monoclinic Na₂LiBi₃S₆ (C2/m); PBE; bulk modulus 41 GPa